We ran PBEsol on HSE06 geometries on F<sub>O</sub>–V<sub>O</sub> in theta-alumina (charge 0, spin 1/2, on the O site with 3 Al at a mean 1.83 Å and the O site with 3 Al at a mean 1.79 Å, about C1 symmetry, nucleus: O with 4 Al at 1.84 to 2.00 Å, 3.21 Å from the atom with the most spin) and found that its Fermi contact hyperfine coupling a<sub>iso</sub> of ¹⁷O is -30.1 MHz, its electron–nuclear dipolar coupling constant T for ¹⁷O (A∥ = A<sub>iso</sub> + 2T) is -3.28 MHz, its ¹⁷O C<sub>Q</sub> is -0.68 MHz and its ∫(ρ↑ − ρ↓) dV over the atom's Voronoi cell is 0.026 electrons.
When Ge<sub>Zr</sub>–V<sub>O</sub> in monoclinic zirconia (charge +1, spin 1/2, on the O site with 3 Zr at a mean 2.09 Å, about C1 symmetry, nucleus: O with 1 Ge at 1.87 Å and 3 Zr at 2.19 to 2.34 Å, 1.87 Å from the atom with the most spin) is calculated with r2SCAN on HSE06 geometries (remark: this charge is never the stable one; in a test radical the isotropic part was over 25% off the all-electron value), the Fermi contact hyperfine coupling a<sub>iso</sub> of ¹⁷O is -10.5 MHz and the electron–nuclear dipolar coupling constant T for ¹⁷O (A∥ = A<sub>iso</sub> + 2T) is -3.98 MHz.
We ran DFT-HSE06 on C<sub>O</sub>–Sr<sub>Hf</sub> in HZO (space group Pc) (polar orthorhombic phase, Hf and Zr in alternate (001) planes, charge -1, spin 1/2, on the O site with 2 Hf and 1 Zr at a mean 2.11 Å, about C1 symmetry, nucleus: O with 2 Hf at 2.16 to 2.46 Å and 2 Zr at 2.18 to 2.19 Å, 2.65 Å from the atom with the most spin) and found that its Fermi contact hyperfine coupling a<sub>iso</sub> of ¹⁷O is -14.4 MHz, its electron–nuclear dipolar coupling constant T for ¹⁷O (A∥ = A<sub>iso</sub> + 2T) is -4.38 MHz, its ¹⁷O C<sub>Q</sub> is 1.22 MHz, its asymmetry of the EFG tensor is 0.54, its ∫(ρ↑ − ρ↓) dV over the atom's Voronoi cell is 0.029 electrons and its PAW-sphere s spin population of the atom is 0.002 electrons.
We ran DFT-HSE06 on Cu<sub>Hf</sub> in hafnium silicate (space group I4<sub>1</sub>/amd) (charge -2, spin 1/2, about C2v symmetry, nucleus: O with 1 Si at 1.63 Å and 2 Hf at 2.10 to 2.31 Å, 4.52 Å from the atom with the most spin, mean of 2 alike) and found that its Fermi contact hyperfine coupling a<sub>iso</sub> of ¹⁷O is -1.73 MHz, its electron–nuclear dipolar coupling constant T for ¹⁷O (A∥ = A<sub>iso</sub> + 2T) is -0.60 MHz, its ¹⁷O C<sub>Q</sub> is -2.99 MHz, its asymmetry of the EFG tensor is 0.74, its ∫(ρ↑ − ρ↓) dV over the atom's Voronoi cell is 0.003 electrons and its p-projected spin magnetization within the atom's PAW sphere is 0.002 electrons.
When Lu<sub>Hf</sub>–Zr<sub>Hf</sub> in monoclinic hafnium oxide (charge +1, spin 1, about C1 symmetry, nucleus: O with 2 Hf at 2.04 to 2.09 Å and 1 Lu at 2.13 Å, 2.84 Å from the atom with the most spin) is calculated with PBEsol on HSE06 geometries, the Fermi contact hyperfine coupling a<sub>iso</sub> of ¹⁷O is -3.46 MHz, the electron–nuclear dipolar coupling constant T for ¹⁷O (A∥ = A<sub>iso</sub> + 2T) is -4.98 MHz, the ¹⁷O C<sub>Q</sub> is 1.55 MHz and the ∫(ρ↑ − ρ↓) dV over the atom's Voronoi cell is 0.093 electrons.
When Co<sub>La</sub> in A-lanthanum oxide (charge +1, spin 5/2, about C3v symmetry, nucleus: O with 1 Co at 1.79 Å and 3 La at 2.62 to 2.70 Å, 1.79 Å from the atom with the most spin, mean of 3 alike) is calculated with PBEsol on HSE06 geometries, the Fermi contact hyperfine coupling a<sub>iso</sub> of ¹⁷O is -9.50 MHz, the electron–nuclear dipolar coupling constant T for ¹⁷O (A∥ = A<sub>iso</sub> + 2T) is 1.66 MHz, the ¹⁷O C<sub>Q</sub> is 1.90 MHz and the ∫(ρ↑ − ρ↓) dV over the atom's Voronoi cell is 0.467 electrons.
When S<sub>O</sub>–V<sub>Si</sub> in alpha-quartz silica (charge +1, spin 1/2, about C1 symmetry, nucleus: O with 1 Si at 1.59 Å, 2.07 Å from the atom with the most spin) is calculated with DFT-HSE06 (remark: this charge is never the stable one), the Fermi contact hyperfine coupling a<sub>iso</sub> of ¹⁷O is -109 MHz, the electron–nuclear dipolar coupling constant T for ¹⁷O (A∥ = A<sub>iso</sub> + 2T) is -48.2 MHz, the ∫(ρ↑ − ρ↓) dV over the atom's Voronoi cell is 0.290 electrons, the PAW-sphere s spin population of the atom is 0.014 electrons and the p-projected spin magnetization within the atom's PAW sphere is 0.242 electrons.
We ran PBEsol on HSE06 geometries on Ti<sub>Ge</sub> in quartz-type germanium dioxide (charge +1, spin 1/2, about C1 symmetry, nucleus: O with 1 Ge at 1.76 Å and 1 Ti at 1.77 Å, 2.89 Å from the atom with the most spin) (remark: a lower, rearranged state exists) and found that its Fermi contact hyperfine coupling a<sub>iso</sub> of ¹⁷O is -4.62 MHz, its electron–nuclear dipolar coupling constant T for ¹⁷O (A∥ = A<sub>iso</sub> + 2T) is -12.2 MHz, its ¹⁷O C<sub>Q</sub> is -3.95 MHz and its ∫(ρ↑ − ρ↓) dV over the atom's Voronoi cell is 0.080 electrons.
We ran PBEsol on HSE06 geometries on Rh<sub>Ti</sub> in rutile titanium dioxide (charge 0, spin 1/2, about C2h symmetry, nucleus: O with 2 Ti at 1.90 to 1.96 Å and 1 Rh at 2.00 Å, 2.0 Å from the atom with the most spin, mean of 2 alike) and found that its Fermi contact hyperfine coupling a<sub>iso</sub> of ¹⁷O is -1.17 MHz, its electron–nuclear dipolar coupling constant T for ¹⁷O (A∥ = A<sub>iso</sub> + 2T) is -3.96 MHz, its ¹⁷O C<sub>Q</sub> is -4.80 MHz and its ∫(ρ↑ − ρ↓) dV over the atom's Voronoi cell is 0.020 electrons.